Computed values

At the PBEsol ΔSCF on r2SCAN+rVV10 geometries level, a surface Hf atom (bonded to 6 O, and to F of the adsorbate; 1.9 Å below the adsorbate-free surface's top heavy atom) beside intact adsorbed hexafluorobutadiene on hydroxylated monoclinic HfO2(-111) surface (2.3 terminal OH/nm², 2.3 bridging OH/nm²) (at a coverage of 0.76/nm²) (remark: its lab check passed, but had no case like this; its calibration, in a metal, may not carry over; a bond of the surface opens; less sure for a transition metal in a compound) shows a Hf 4f7/2 binding energy (referenced to the vacuum level of the adsorbate-free surface, calibrated to one measured line) of 21.16 eV.